Q: What does ωB97M-V/SMD//B3LYP-D4 with no outer waters give for the aqueous conversion of [Co(C2H3O3)(H2O)4]⁺ (octahedral, quartet, ligand bound by 1 alcohol OH and 1 carboxyl O, protonated at coordinated alcohol O) to [Co(C2H3O3)(H2O)5]⁺ (octahedral, quartet, ligand bound by 1 carboxyl O, protonated at alcohol O) (balanced by liquid water; ligand, in any protonation state: glycolate) (remark: not checked against measurements)?
A: The standard Gibbs free energy change at 25 °C is 2.1 kJ/mol.

Task: estimate the PBE0-D3(BJ)/SMD//B3LYP-D4 with no outer waters result for the aqueous conversion of [Cu(C6H15NO3)(H2O)]⁺ (roughly tetrahedral, singlet, ligand bound by 2 alcohol OH and 1 amine N, protonated at alcohol O and coordinated alcohol O ×2) to [Cu(C6H15NO3)(H2O)2]⁺ (tetrahedral, singlet, ligand bound by 1 alcohol OH and 1 amine N, protonated at alcohol O ×2 and coordinated alcohol O) (balanced by liquid water; ligand, in any protonation state: triethanolamine) (remark: not checked against measurements).
Answer: standard Gibbs free energy change at 25 °C 24.1 kJ/mol

Task: estimate the ωB97M-V/SMD//B3LYP-D4 with no outer waters result for the aqueous conversion of [Ce(SO4)2(H2O)6]⁻ (tricapped trigonal prismatic, doublet, ligand bound by 3 sulfuryl O) to [Ce(SO4)2(H2O)7]⁻ (capped square antiprismatic, doublet, ligand bound by 2 sulfuryl O) (balanced by liquid water; ligand, in any protonation state: sulfate) (remark: not checked against measurements).
Answer: standard Gibbs free energy change at 25 °C 17.0 kJ/mol

Q: What does ωB97M-V/SMD//B3LYP-D4 with no outer waters give for the aqueous conversion of [Fe(C6H4O2)(OH)(H2O)3] (distorted octahedral, sextet, ligand bound by 2 phenolic O) to [Fe(C6H4O2)(OH)(H2O)2] (trigonal bipyramidal, sextet, ligand bound by 2 phenolic O) (balanced by liquid water; ligand, in any protonation state: catecholate) (remark: not checked against measurements)?
A: The standard Gibbs free energy change at 25 °C is 0.3 kJ/mol.

Q: What does r2SCAN-D4/SMD//B3LYP-D4 with no outer waters give for the aqueous conversion of [CeO(H2O)6]²⁺ (pentagonal bipyramidal, singlet) to [CeO(H2O)5]²⁺ (octahedral, singlet) (any H2O consumed or released counted as liquid water) (remark: not checked against measurements)?
A: The standard Gibbs free energy change at 25 °C is 11.4 kJ/mol.

Q: What does r2SCAN-D4/SMD//B3LYP-D4 with no outer waters give for the aqueous conversion of [MoOCl(OH)3(H2O)]⁻ (distorted octahedral, doublet) to [MoOCl(OH)3]⁻ (trigonal bipyramidal, doublet) (balanced by liquid water) (remark: not checked against measurements)?
A: The standard Gibbs free energy change at 25 °C is -12.5 kJ/mol.

Q: What does PBE0-D3(BJ)/SMD//B3LYP-D4 with no outer waters give for the aqueous conversion of [Cu(NO3)(H2O)3] (tetrahedral, singlet, ligand bound by 1 O) to [Cu(NO3)(H2O)2] (T-shaped, singlet, ligand bound by 1 O) (balanced by liquid water; ligand, in any protonation state: nitrate) (remark: not checked against measurements)?
A: The standard Gibbs free energy change at 25 °C is -4.0 kJ/mol.

Q: What does PBE0-D3(BJ)/SMD//B3LYP-D4 with no outer waters give for the aqueous conversion of [InF(H2O)5]²⁺ (octahedral, singlet) to [InF(H2O)7]²⁺ (dodecahedral, singlet) (balanced by liquid water) (remark: not checked against measurements)?
A: The standard Gibbs free energy change at 25 °C is 45.5 kJ/mol.

Task: estimate the r2SCAN-D4/SMD//B3LYP-D4 with no outer waters result for the aqueous conversion of [Ru(C7H4O3)(H2O)4]⁺ (octahedral, doublet, ligand bound by 1 carboxyl O and 1 phenolic O) to [Ru(C7H5O3)(OH)(H2O)3]⁺ (octahedral, doublet, ligand bound by 1 carboxyl O and 1 phenolic O, protonated at carboxyl O) (balanced by liquid water; ligand, in any protonation state: salicylate) (remark: not checked against measurements).
Answer: standard Gibbs free energy change at 25 °C 2.1 kJ/mol

Q: What does LC-ωPBE-D3(BJ)/SMD//B3LYP-D4 with no outer waters give for the aqueous conversion of [Pb(HPO4)(H2O)3] (distorted pyramidal, with the ion at the apex, singlet, ligand bound by 1 phosphoryl O, protonated at phosphoryl O) to [Pb(HPO4)(H2O)2] (trigonal pyramidal, singlet, ligand bound by 1 phosphoryl O, protonated at phosphoryl O) (balanced by liquid water; ligand, in any protonation state: phosphate) (remark: not checked against measurements)?
A: The standard Gibbs free energy change at 25 °C is -9.9 kJ/mol.

Q: What does LC-ωPBE-D3(BJ)/SMD//B3LYP-D4 with no outer waters give for the aqueous conversion of [Cu(C6H4NO2)(H2O)] (distorted T-shaped, singlet, ligand bound by 1 carboxyl O and 1 ring N) to [Cu(C6H4NO2)(H2O)3] (tetrahedral, singlet, ligand bound by 1 ring N) (balanced by liquid water; ligand, in any protonation state: picolinate) (remark: not checked against measurements; a structure keeps a stray imaginary mode)?
A: The standard Gibbs free energy change at 25 °C is 38.6 kJ/mol.

Task: estimate the r2SCAN-D4/SMD//B3LYP-D4 with no outer waters result for the aqueous conversion of [B(HPO4)(OH)2]⁻ (trigonal planar, singlet, ligand bound by 1 phosphoryl O, protonated at phosphoryl O) to [B(HPO4)(OH)2(H2O)]⁻ (tetrahedral, singlet, ligand bound by 1 phosphoryl O, protonated at phosphoryl O) (balanced by liquid water; ligand, in any protonation state: phosphate) (remark: not checked against measurements).
Answer: standard Gibbs free energy change at 25 °C 29.2 kJ/mol